Calculated properties

trigonal MgPb2I6 in P-31m, no. 162 by PET-OMAD-S+D3(BJ) (machine-learned potential) (remark: without LO-TO splitting) -> ω_max(Γ) 200 cm-1